Computed values

| Crystal | Symmetry | Method | Volume [A^3/atom] |
|---|---|---|---|
| Sn2InPd | P-3m1, #164 | PET-OMat-S (machine-learned potential) | 24.9 |